Computed values

- Si₃C₅, two-dimensional (2D) nanosheet, biaxial in-plane strain ε = -0.8%: Tersoff (force field) strain energy per atom 2.901 meV atom⁻¹, mean normal membrane stress (tension positive) -3.061 N/m
- V₂Nb₂MoC₅ (space group R3̄m, No. 166): DFT-LDA volume 9.9 Å3/atom
- AlCu (space group Pm3̄m, No. 221): DFT (r2SCAN) electronic density of states near the Fermi level (within about 0.2 eV) 0.313 states/eV per atom, ⟨vF⟩ 9.155 10⁵ m/s
- HfSnSSe3 (space group P3m1): PBE+D3(BJ) G_VRH 22.22 GPa, Young's modulus E in the Hill approximation 55.19 GPa, elastic tensor component C11 118.8 GPa, elastic tensor component C12 27.07 GPa, elastic tensor component C13 10.82 GPa
- InVTe4 (space group P-6m2), spins alternating (0001) planes: PBE+D3(BJ) electronic density of states near the Fermi level (within about 0.4 eV) 0.705 states/eV per atom, maximum site-projected spin moment 0.876 μB, total energy referenced to the ferromagnetically initialised calculation 50.65 meV per V atom
- cubic Na₃Bi: DFT (PBE) G_VRH 9.25 GPa, Young's modulus E in the Hill approximation 23.93 GPa, elastic tensor component C11 22.24 GPa, elastic tensor component C12 17.80 GPa, elastic tensor component C44 21.37 GPa, ν (Hill average) 0.293
- AlB₅N₆ (space group R32, No. 155), (0001) plane strained biaxially by -1%: GFN1-xTB (tight binding) harmonic mean of the directional hole effective masses 1.441 m_0, strain energy per atom 5.833 meV atom⁻¹, avg. in-plane stress (+ = tension) -9.298 GPa
- Sr₂HfSnO₆ (space group I4/m, No. 87): TPSS volume 13.6 Å3/atom
- thenardite (Na2SO4) (space group Fddd): DFT (PBE) (remark: doubtful) harmonic mean of the directional hole effective masses 4.211 m_0
- ordered CdS₀.₅Se₀.₅ (space group P3m1, No. 156), (0001) plane strained biaxially by -4.5%: DFT (PBE) strain energy per atom 30.91 meV atom⁻¹, avg. in-plane stress (+ = tension) -4.020 GPa
- LiNbO3-type MgSnO₃, external pressure of 5 GPa: DFT (PBEsol) volume 10.9 Å3/atom
- CuSn₃O₄, two-dimensional (2D) nanosheet, +1.5% in-plane uniaxial strain perpendicular to the shortest lattice vector: PBEsol+D3 (remark: doubtful) WF 4.63 eV
- ordered W₀.₂₅Mo₀.₇₅S₂ (space group Cm, No. 8), uniaxial strain ε = +0.5% along [001]: PBE+D3(BJ) static relative permittivity 12.9
- Ba2InTaO6 (space group P4/mmm): DFT (PBEsol) (remark: without LO-TO splitting) highest phonon wavenumber at q = 0 (without LO–TO splitting) 751 cm-1
- Ga4N3P (space group P-43m): DFT (r2SCAN) volume 13.4 Å3/atom
- Al4As3Sb (space group Pmm2): PET-MAD-S 1.6 (machine-learned potential) softest optical mode frequency at q = 0 (negative if unstable) 70.46 cm-1